Crystal & Space group & Case & Functional & N(E) within ~0.2 eV of E$_{F}$ [states/eV per atom] \\
\hline
HfZr$_{2}$N$_{3}$ (hafnium zirconium nitride) & No. 139 & (110) slab, d$_{slab}$ = 4.6 Å & r2SCAN meta-GGA & 0.454 \\